r2SCAN+rVV10 gives tetragonal (P42/nmc) HfO2 with La on 6.25% of the cation sites, compensating vacancies on 1.56% of the O sites and uncompensated vacancies on 1.56% of the O sites (stress-free, one quasi-random Hf30La2O62 cell) (remark: the tetragonal cell is distorted, and is tetragonal only on average) a mass per unit volume of 10.228 g cm⁻³ and an effective frequency of the polar phonons of 230 1/cm.
r2SCAN+rVV10 gives wurtzite AlN with Ca on 4.17% of the cation sites and V on 2.08% of the cation sites (stress-free, one quasi-random Al45Ca2VN48 cell) a mass per unit volume of 3.282 g cm⁻³, an ω_eff,⊥ of the polar phonons (⊥ c) of 648 1/cm and an effective polar phonon frequency (∥ c) of 590 1/cm.
r2SCAN+rVV10 predicts that monoclinic (P21/c) HfO2 with Ca on 6.25% of the cation sites and compensating vacancies on 3.12% of the O sites (stress-free, one quasi-random Hf30Ca2O62 cell) has a mass per unit volume of 9.623 g cm⁻³ and an effective frequency of the polar phonons of 340 1/cm.
r2SCAN+rVV10 predicts that monoclinic (P21/c) Hf0.5Zr0.5O2 with Ga on 12.5% of the cation sites and compensating vacancies on 3.12% of the O sites (clamped to the polar phase's (111) plane at 0% biaxial strain, in its own lowest orientation, one quasi-random Hf14Zr14Ga4O62 cell) (remark: the monoclinic phase is strongly distorted) has a mass per unit volume of 7.519 g cm⁻³ and an effective frequency of the polar phonons of 285 1/cm.